SrPd2Al (P63/mmc) / r²SCAN / width of hyperbolic range: 0.00 eV / mean interband ε2 from 800 to 2500 nm: 15
ScZrPtGa (Amm2) / r²SCAN / width of hyperbolic range: 0.00 eV / mean interband ε2 from 800 to 2500 nm: 37
NiCu4Zn4 (No. 139) / r²SCAN / width of hyperbolic range: 0.00 eV / mean interband ε2 from 800 to 2500 nm: 21
Rh2Sn (No. 62) / r²SCAN / width of hyperbolic range: 0.00 eV / mean interband ε2 from 800 to 2500 nm: 46